Task: estimate the SevenNet-l3i5 (machine-learned potential) result for TiAlO3 (R3c).
Answer: frequency of the lowest Γ-point optical mode (negative values denote imaginary frequencies) 204.3 cm-1